amorphous 60La2O3–40Ta2O5 (mol%) by r2SCAN+rVV10 (remark: a learned potential made the glass; this method failed its lab check; its conductivities tend to be low) -> Allen-Feldman thermal conductivity at 100 K 0.381 W/(m·K), Allen-Feldman thermal conductivity at 150 K 0.496 W/(m·K), Allen-Feldman thermal conductivity at 200 K 0.577 W/(m·K), Allen-Feldman thermal conductivity at 250 K 0.634 W/(m·K), Allen-Feldman thermal conductivity at 400 K 0.723 W/(m·K), Allen-Feldman thermal conductivity at 500 K 0.750 W/(m·K)
amorphous Al57Zn37Si6 oxide by r2SCAN+rVV10 (remark: a learned potential made the glass; this method failed its lab check; its conductivities tend to be low) -> Allen-Feldman thermal conductivity at 600 K 1.17 W/(m·K)
amorphous Si73Mg27 oxynitride with 69% N by r2SCAN+rVV10 (remark: a learned potential made the glass; this method failed its lab check; its conductivities tend to be low) -> Allen-Feldman thermal conductivity at 100 K 0.498 W/(m·K), Allen-Feldman thermal conductivity at 150 K 0.782 W/(m·K), Allen-Feldman thermal conductivity at 200 K 0.995 W/(m·K), Allen-Feldman thermal conductivity at 250 K 1.15 W/(m·K), Allen-Feldman thermal conductivity at 400 K 1.42 W/(m·K), Allen-Feldman thermal conductivity at 500 K 1.51 W/(m·K)
amorphous Ag11Se60S29 by r2SCAN+rVV10 (remark: a learned potential made the glass; this method failed its lab check; its conductivities tend to be low) -> Allen-Feldman thermal conductivity at 100 K 0.139 W/(m·K), Allen-Feldman thermal conductivity at 150 K 0.146 W/(m·K), Allen-Feldman thermal conductivity at 200 K 0.148 W/(m·K), Allen-Feldman thermal conductivity at 250 K 0.149 W/(m·K), Allen-Feldman thermal conductivity at 400 K 0.151 W/(m·K), Allen-Feldman thermal conductivity at 500 K 0.151 W/(m·K)